Calculated properties

With r2SCAN+rVV10, we obtain for Al(110) (Fm3̄m) on AlP(110) (F4̄3m) (remark: this method failed a lab check: work of separation) a work of separation W_sep of 1.09 J/m². With r2SCAN+rVV10, we obtain for TiN(100) (Fm3̄m) on BaGeO₃(001) (P2₁2₁2₁) (remark: this method failed a lab check: work of separation) a work of separation W_sep of 0.733 J/m². Calculations on BaPd(111) (Cmcm) on RuAl₂(101) (Fddd) with r2SCAN+rVV10 yield a shortest interatomic distance across the interface of 2.48 Å and an interface dipole of -2.13 eV. With r2SCAN+rVV10 with HSE06 band edges, we obtain for TaRuSb(110) (F4̄3m) on an InGaAs₂(112) (P4̄m2) [zincblende (110)] substrate, lattice match 2 a valence band lineup (TaRuSb measured from InGaAs₂) of 0.618 eV and a conduction band lineup (TaRuSb measured from InGaAs₂) of 1.31 eV. Calculations on Cu₂HgSiS₄(010) (Pmn2₁) on ZnS(101̄0) (P6₃mc) [4H polytype] with r2SCAN+rVV10 yield a work of separation W_sep of 0.556 J/m², a shortest interatomic distance across the interface of 2.28 Å and an interface dipole of -0.306 eV. With r2SCAN+rVV10, we obtain for TiAl(001) (P4/mmm) on GaN(100) (F4̄3m) (remark: this method failed a lab check: work of separation) a work of separation W_sep of 6.62 J/m². With HSE06 with r2SCAN's spin-orbit shift, we obtain for monolayer Cu₂WS₄ stacked on monolayer WSTe a calculated energy gap of WSTe of 1.65 eV and a calculated energy gap of Cu₂WS₄ of 2.48 eV. Calculations on Pbcn Mo2C(101) on I4/mcm RbN3(100) with r2SCAN+rVV10 with HSE06 band edges (remark: this method failed a lab check: a barrier's change between two metals on one substrate) yield an electron Schottky barrier of 1.85 eV and a hole Schottky barrier of 3.71 eV. With r2SCAN+rVV10 with HSE06 band edges, we obtain for Cu₂ZnGeSe₄(001) (I4̄2m) on a PtP₂(100) (Pa3̄) substrate a valence band lineup (Cu₂ZnGeSe₄ measured from PtP₂) of 0.527 eV and a conduction band lineup (Cu₂ZnGeSe₄ measured from PtP₂) of -0.435 eV. Calculations on P41212 TeO2(110) on R-3m RbLaSe2(0001), fit 2 with r2SCAN+rVV10 yield a work of separation W_sep of 0.922 J/m², a shortest interatomic distance across the interface of 2.54 Å and an interface dipole of 2.35 eV. With r2SCAN, we obtain for Bi in contact with Si(001) an interface energy E_int of 0.647 J/m². Calculations on ZnSnSb₂(101) (I4̄2d) on MoTe₂(0001) (P6₃/mmc) with r2SCAN+rVV10 yield a work of separation W_sep of 0.276 J/m², a shortest interatomic distance across the interface of 3.23 Å and an interface dipole of 0.115 eV. With r2SCAN+rVV10, we obtain for Fm-3m Al(100) on R-3c TeO3(11-20), fit 2 a shortest interatomic distance across the interface of 1.72 Å and an interface dipole of -3.40 eV. With r2SCAN+rVV10, we obtain for Co₂MnSi(110) (Fm3̄m) on Sb₂S₃(100) (Pnma) (remark: this method failed a lab check: work of separation) a work of separation W_sep of 1.96 J/m². With HSE06, we obtain for Mg2ZnO3 (Immm) a calculated smallest direct gap of 5.40 eV. Calculations on Y6Cu2In (Immm) with r2SCAN yield a largest atom-resolved magnetic moment of 0.04 μB, a volume magnetization μ_0M of 0.02 T and a Fermi-level spin polarization magnitude of 19 %. Calculations on AlP(110) (F4̄3m) covered by MoO₂(101) (P4₂/mnm) with r2SCAN+rVV10 with HSE06 band edges (remark: this method failed a lab check: a barrier's change between two metals on one substrate) yield an electron Schottky barrier of 1.08 eV and a hole Schottky barrier of 1.18 eV. With r2SCAN+rVV10, we obtain for Fm-3m LaTe(100) on Fm-3m MgO(100) (remark: this method failed a lab check: work of separation) a work of separation W_sep of 0.464 J/m². With r2SCAN+rVV10, we obtain for P63/mmc Nb2GaC(10-10) on I41/amd YPO4(100) a shortest interatomic distance across the interface of 2.11 Å and an interface dipole of 0.437 eV. Calculations on P63/mmc La(0001) on P-3m1 SrZn2As2(10-11), fit 3 with r2SCAN+rVV10 (remark: this method failed a lab check: work of separation) yield a work of separation W_sep of 1.24 J/m². With r2SCAN+rVV10, we obtain for Co(110) (Fm3̄m) on AlSb(110) (F4̄3m) (remark: this method failed a lab check: work of separation) a work of separation W_sep of 2.69 J/m². With r2SCAN+rVV10 with HSE06 band edges, we obtain for Na₂O(111) (Fm3̄m) on a GeSb₂Te₄(0001) (R3̄m) substrate a valence band lineup (Na₂O measured from GeSb₂Te₄) of -0.416 eV and a conduction band lineup (Na₂O measured from GeSb₂Te₄) of 2.95 eV. With r2SCAN+rVV10 with HSE06 band edges, we obtain for Fm-3m K2SnCl6(111) on P-3m1 La2O2S(0001) a valence band lineup (K₂SnCl₆ measured from La₂O₂S) of -2.44 eV and a conduction band lineup (K₂SnCl₆ measured from La₂O₂S) of -2.83 eV. With HSE06 + spin-orbit coupling, we obtain for the junction between GaAs and Ga₀.₉₃₇₅In₀.₀₆₂₅As, coherently strained to (001)-oriented GaAs a conduction band lineup (Ga0.9375In0.0625As measured from GaAs) of -0.0796 eV, a valence band lineup (GaAs measured from Ga0.9375In0.0625As) of -0.0332 eV, a calculated energy gap of GaAs of 1.30 eV and a calculated energy gap of Ga0.9375In0.0625As of 1.19 eV. Calculations on Ge₂Sb₂Te₅(0001) (P3̄m1) on a CaMg₂N₂(0001) (P3̄m1) substrate with r2SCAN+rVV10 with HSE06 band edges yield a valence band lineup (Ge₂Sb₂Te₅ measured from CaMg₂N₂) of 0.141 eV and a conduction band lineup (Ge₂Sb₂Te₅ measured from CaMg₂N₂) of -2.83 eV. Calculations on Na in contact with ZnS(001) with r2SCAN yield an interface energy E_int of -2.10 J/m². With r2SCAN+rVV10, we obtain for SrZn₂As₂(101̄1) (P3̄m1) on CuGaSe₂(101) (I4̄2d) a work of separation W_sep of 0.574 J/m², a shortest interatomic distance across the interface of 2.34 Å and an interface dipole of -0.687 eV. With r2SCAN+rVV10, we obtain for BeO(101̄0) (P6₃mc) on LiAlGe(100) (F4̄3m) a work of separation W_sep of 1.18 J/m², a shortest interatomic distance across the interface of 1.82 Å and an interface dipole of -1.26 eV. Calculations on monolayer MoSSe (S side down) on Co(10-10) with r2SCAN+rVV10 with HSE06 band edges (remark: this method failed a lab check: a barrier's change between two contacts, against spectra) yield an electron Schottky barrier of 0.564 eV and a hole Schottky barrier of 1.38 eV. Calculations on Im-3m Na(111) on Fd-3m LaNi2(111), fit 2 with r2SCAN+rVV10 yield a work of separation W_sep of 0.915 J/m², a shortest interatomic distance across the interface of 2.98 Å and a Φ(Na) − Φ(LaNi₂) of -0.641 eV. Calculations on monolayer MoSe₂ stacked on monolayer WSTe with r2SCAN+rVV10 with HSE06 band edges yield a conduction band lineup (MoSe₂ measured from WSTe) of -0.776 eV. Calculations on Nb₃Te(100) (Pm3̄n) on Ca₂Ta₂O₇(100) (Fd3̄m), lattice match 2 with r2SCAN+rVV10 yield a shortest interatomic distance across the interface of 1.86 Å and an interface dipole of -0.529 eV.